bare W(110), surface W atom (bonded to H and 10 W, and to Se of the adsorbate; 0.1 Å above the adsorbate-free surface's top heavy atom) beside reacted H2Se (split into Se (on W) and 2 × H (on W)), coverage 0.88 per nm²; PBEsol ΔSCF on r2SCAN+rVV10 geometries (remark: its lab check passed, but had no case like this; other products may be lower); W 4f7/2 core-level binding energy (CLBE, Fermi-level reference, aligned to one measured peak): 31.39 eV; tungsten 4f7/2 core-electron binding energy shift (ΔCEBE) from the same level in the substrate: 0.00 eV
bare Rh(111) slab, W atom (bonded to 6 Cl, and to Rh of the surface) of intact adsorbed WCl6, areal coverage of 1.01 per square nanometer; PBEsol ΔSCF on r2SCAN+rVV10 geometries (remark: its lab check passed, but had no case like this; its calibration, in a metal, may not carry over; at best metastable, as a reacted form is lower; less sure for a transition metal in a compound); W 4f7/2 core-level binding energy (CLBE, Fermi-level reference, aligned to one measured peak): 32.43 eV
W(110)/amorphous HfO2/W(110) with an excess of 6.2 O atoms nm⁻², W atom (bonded to 1 H at 1.85 Å, 2 O at 2.14 to 2.18 Å and 6 W at 2.70 to 3.29 Å; bonded to the added H; in the electrode's outer plane) at interstitial H (1.2 Å outside the electrode's outer plane) in a stack; r2SCAN ΔSCF (remark: atoms' shifts narrowly missed their lab check; one small model of the interface; the stack has a lower, rebuilt form); W 4f7/2 XPS peak position in binding energy (EF = 0, calibrated to one measured peak): 31.54 eV; W 4f core-electron binding energy (CEBE) minus its mean inside the electrode without the defect: 0.46 eV
amorphous Al2O3 with 7.2 OH groups/nm², W atom (in F5W; bonded to 5 F, and to O of the surface) of the adsorbed product of the step O-H* + WF6 → O-WF5* + HF, areal coverage of 0.90 per square nanometer; HSE06 ΔSCF on r2SCAN+rVV10 geometries (remark: its lab check passed, but had no case like this; one small patch, and a learned potential made the glass; the surface is metastable, as it has a lower form; its calibration, in a metal, may not carry over; the product may have lower forms; less sure, as electrons probably drifted into a level that the hole pulls down; functionals disagree widely; less sure for a transition metal in a compound); W 4f7/2 BE (vs. E_vac of the adsorbate-free surface, one-point calibration to experiment): 43.21 eV